First-principles data

r2SCAN meta-GGA gives the (001) surface of TaPt intermetallic (Pmma) (slab thickness = 9.9 Å) an average nearest-neighbor distance ⟨dNN⟩ of 2.749 Å, a film thickness (nucleus to nucleus) of 7.902 Å and a minimum interatomic distance of 2.725 Å. r2SCAN meta-GGA predicts that the (110) surface of Ni₃AuZn₂ intermetallic (P4/mmm) (slab thickness = 5.9 Å) has an average nearest-neighbor distance ⟨dNN⟩ of 2.446 Å, a film thickness (nucleus to nucleus) of 4.176 Å and a minimum interatomic distance of 2.356 Å. DFT (PBEsol) gives a (110) film of Cs2TlMnCl6 (about 8 Å thick (on the ordered crystal's own axes), with I for the outermost Cl) an average nearest-neighbor distance ⟨dNN⟩ of 2.722 Å, a thickness excluding van der Waals radii of 7.467 Å and a shortest interatomic distance between a substituted site and the remainder of the film of 2.703 Å. HSE06 hybrid DFT gives the (100) surface of SrGeV2O8 (C2/m) (8.4 Å film) an average nearest-neighbor distance ⟨dNN⟩ of 1.740 Å, a film thickness (nucleus to nucleus) of 7.668 Å and a minimum interatomic distance of 1.596 Å. r2SCAN meta-GGA predicts that the (001) surface of palladium platinum germanide Pd₃PtGe₂ (C2/c) (slab thickness = 5.7 Å) has an average nearest-neighbor distance ⟨dNN⟩ of 2.441 Å, a film thickness (nucleus to nucleus) of 4.070 Å and a minimum interatomic distance of 2.376 Å. r2SCAN+rVV10 predicts that a two-dimensional crystal of SnGeSSe (P2₁/m) (1-layer) has an average nearest-neighbor distance ⟨dNN⟩ of 2.512 Å, a thickness excluding van der Waals radii of 8.148 Å, a lattice parameter a of 3.892 Å and a unit cell dimension b of 4.458 Å. r2SCAN meta-GGA predicts that the (10-11) surface of α-Ti (P6₃/mmc) (slab thickness = 19.8 Å) has an average nearest-neighbor distance ⟨dNN⟩ of 2.842 Å, a film thickness (nucleus to nucleus) of 18.03 Å and a minimum interatomic distance of 2.801 Å. DFT (PBEsol) gives the (100) surface of VCr₂Mn intermetallic (I4/mmm) (slab thickness = 10.0 Å) an average nearest-neighbor distance ⟨dNN⟩ of 2.372 Å, a film thickness (nucleus to nucleus) of 8.027 Å and a minimum interatomic distance of 2.284 Å. DFT (PBEsol) predicts that a (11-20) film of ScInAl (about 14 Å thick, with Ga for the outermost Al) has an average nearest-neighbor distance ⟨dNN⟩ of 2.827 Å, a thickness excluding van der Waals radii of 12.14 Å and a shortest interatomic distance between a substituted site and the remainder of the film of 2.759 Å. DFT (PBEsol) predicts that the (10-10) surface of cesium uranium iodide Cs₂UI₆ (P-3m1) (slab thickness = 7.1 Å) has an average nearest-neighbor distance ⟨dNN⟩ of 3.161 Å, a film thickness (nucleus to nucleus) of 4.697 Å and a minimum interatomic distance of 2.949 Å. r2SCAN meta-GGA predicts that the (10-10) surface of BaPt₃ intermetallic (R-3m) (slab thickness = 3.9 Å) has an average nearest-neighbor distance ⟨dNN⟩ of 2.681 Å, a film thickness (nucleus to nucleus) of 3.353 Å and a minimum interatomic distance of 2.545 Å. r2SCAN meta-GGA predicts that the (11-20) surface of bismuth gallium oxide BiGaO₃ (R-3) (slab thickness = 5.2 Å) has an average nearest-neighbor distance ⟨dNN⟩ of 1.889 Å, a film thickness (nucleus to nucleus) of 4.822 Å and a minimum interatomic distance of 1.783 Å.